Computed values

SrGa2O4 (P21), interstitial Ga
functional: HSE06
transition level ε(3+/+) measured from the VBM: 2.86 eV
transition level ε(3+/+) measured down from the CBM: 1.95 eV